Calculated properties

- tetragonal Ni3Ge (I4/mmm): r2SCAN theoretical density 9.32 g/cc, formation energy with respect to competing phases 48 meV per atom, cohesive energy (E_coh) 4.66 eV per atom, DOS at EF 1.06 per eV per atom
- Ag3Au5S4 (P1): r2SCAN+rVV10 theoretical density 10.09 g/cc, formation energy with respect to competing phases 32 meV per atom, cohesive energy (E_coh) 3.48 eV per atom
- orthorhombic NiTa2Se5: r2SCAN+rVV10 theoretical density 7.65 g/cc, formation energy with respect to competing phases -25 meV per atom, cohesive energy (E_coh) 5.22 eV per atom, DOS at EF 0.18 per eV per atom
- trigonal As3O3Br3 (P-31m): r2SCAN+D4 theoretical density 3.57 g/cc, formation energy with respect to competing phases 75 meV per atom
- Rb2CrF6 (Fm-3m): r2SCAN+U theoretical density 3.66 g/cc, formation energy with respect to competing phases 8 meV per atom
- tetragonal Hg2GeSe4 (I-4): r2SCAN+rVV10 theoretical density 7.09 g/cc, formation energy with respect to competing phases -15 meV per atom, cohesive energy (E_coh) 2.61 eV per atom [expt.: density = 7.2 g/cm³ (tetragonal, low-temperature modification, calculated from X-ray cell)]
- triclinic Hg6Si3Te11 (P1), no spin: r2SCAN theoretical density 6.38 g/cc, cohesive energy (E_coh) 2.20 eV per atom
- Li4FeNiSi6 (P-3m1), no spin: r2SCAN theoretical density 3.26 g/cc, cohesive energy (E_coh) 3.89 eV per atom, DOS at EF 0.382 per eV per atom
- wurtzite cadmium telluride: r2SCAN+rVV10 theoretical density 5.75 g/cc, formation energy with respect to competing phases -285 meV per atom, cohesive energy (E_coh) 2.43 eV per atom [expt.: density = 5.9 g/cm³ (wurtzite, 300 K); CdTe (F-43m): cohesive energy = 97 kcal/mol]
- tetragonal SrLu2Al2O7 (I4/mmm): r2SCAN theoretical density 7.71 g/cc, formation energy with respect to competing phases 38 meV per atom, cohesive energy (E_coh) 6.64 eV per atom
- orthorhombic CsAgCd3Te4 (C222): r2SCAN+rVV10 theoretical density 5.81 g/cc, formation energy with respect to competing phases 32 meV per atom, cohesive energy (E_coh) 2.59 eV per atom
- monoclinic sulfur trioxide (Cc): r2SCAN theoretical density 2.39 g/cc, formation energy with respect to competing phases 17 meV per atom, cohesive energy (E_coh) 3.97 eV per atom [expt.: SO3 (phase not stated): cohesive energy = 1480.8 kJ/mol (enthalpy of atomisation at 298 K); SO3 (γ, Pna21): density = 2.29 g/cm³]